a freestanding (010)-oriented monoclinic HfO2 (P21/c) thin film with a thickness of 3 cation layers (adsorbate-free) was studied in one-shot HSE06 on r2SCAN+rVV10 orbitals and geometries (remark: this method missed its lab check; it may have no barrier to the lower form; only metastable; the k-mesh can miss a band edge), where its ionisation energy (from the bulk band edge, mean of both faces) equals 8.91 eV. a free-standing (010) film of 4 cation layers cut from polar orthorhombic (Pca21) ZrO2 (polar axis c, with 2 H2O taken up on each face per 27 Å² cell) was studied in HSE06 on r2SCAN+rVV10 geometries (remark: this method missed its lab check; it may have no barrier to the lower form; sensitive to the arrangement of H; only metastable; the k-mesh can miss a band edge), where its ionisation energy (from the bulk band edge, mean of both faces) equals 8.01 eV. a freestanding Hf0.5Zr0.5O2 membrane with (011) faces and 8 cation layers, derived from the polar oIII polymorph (Pca2_1) (polar c axis, layer-by-layer Hf/Zr ordering, 1 adsorbed HCl per face per 37 Å² surface unit cell) was studied in one-shot HSE06 on r2SCAN+rVV10 orbitals and geometries (remark: this method missed its lab check; it may have no barrier to the lower form; sensitive to the arrangement of H; only metastable; the k-mesh can miss a band edge), where its ionisation energy (from the bulk band edge, polarization's positive face) equals 7.42 eV and its ionisation energy (from the bulk band edge, polarization's negative face) equals 10.03 eV.